First-principles data

Crystal; Space group; System; Theory; Remark; Result
Na2LaO6I; R-3; +2% biaxial strain in the (11-20) plane; HSE06+BSE; doubtful; "EB of the lowest-lying direct exciton 1.569 eV; refractive index at 589 nm including excitonic effects 1.914"
Sr4O3; P-43m; -; GGA-PBEsol; without LO-TO splitting; highest phonon wavenumber at q = 0 (without LO–TO splitting) 359 cm-1
NbGaN2; P3m1; -; GGA-PBEsol; -; "mean ρ0 × λ over crystal directions 15.46 10⁻¹⁶ Ω m²; in-plane ρλ product 15.73 10⁻¹⁶ Ω m²; ρλ product along [001] 14.96 10⁻¹⁶ Ω m²; polycrystalline Poisson's ratio ν (Hill average) 0.357; longitudinal wave speed cL in a polycrystal 6.516 km s⁻¹; polycrystalline transverse sound velocity 3.075 km s⁻¹"
In3BN3P; P3m1; -; r²SCAN; "doubtful; without LO-TO splitting"; highest phonon wavenumber at q = 0 (without LO–TO splitting) 919 cm-1
TiFe2Cr; P4/mmm; -; r²SCAN; doubtful; mean atomic volume 13 Å³ per atom
SrCa3Ru4P4; I4mm; -; optB88-vdW; doubtful: the cell and its end members may not have kept one structure; enthalpy of mixing ΔH_mix from the P4/nmm end members SrRuP and CaRuP 16.25 meV/atom
TiNiSi4; P4/mmm; -; GGA-PBEsol; -; "elastic constant C33 271.2 GPa; elastic constant C44 123.2 GPa; direction-averaged Drude plasma frequency 4.069 eV; ab-plane unscreened plasma frequency 3.930 eV; c-axis Drude plasma frequency 4.334 eV; mean ρ0 × λ over crystal directions 15.93 10⁻¹⁶ Ω m²"
Cs3RbPd2Se4; C2; -; r2SCAN+rVV10; -; calculated electronic band gap 1.1 eV
InAlB2N4; Pm; -1.5% uniaxial strain along [001]; r²SCAN; -; mean atomic volume 9 Å³ per atom
Ta2Si3C4Ge; I-4m2; -4.5% biaxial strain in the (110) plane; GGA-PBEsol; -; "density of states N(E) averaged over approximately EF ± 0.2 eV 0.537 states/eV per atom; average of the two in-plane principal stresses (tension taken as positive) -10.49 GPa"
CsRb3TeSe; I212121; -; r²SCAN; -; mean atomic volume 50 Å³ per atom
SrCuAs; P-6m2; -; LDA; -; density of states N(E) averaged over approximately EF ± 0.4 eV 0.240 states/eV per atom
Ga3AlSb3As; Pm; -; r²SCAN; -; wavenumber of the lowest-lying optical phonon at the Brillouin zone centre (negative if imaginary) 47.50 cm-1
Sr3S2Te; P-3m1; -; GGA-PBEsol; -; "D_calc 4.266 g/cc; average nearest-neighbor distance 3.057 angstrom; unit-cell parameter a 4.357 angstrom; length of lattice vector c 10.76 angstrom; average distance from the Sr site to its 6 nearest neighbors 3.092 angstrom"
ScWO4; Cmmm; -; r²SCAN; -; formation energy -2.9 eV per atom
CuAu-ordered Ga0.5Al0.5As; P-4m2; -; GGA-PBEsol; -; mean atomic volume 23 Å³ per atom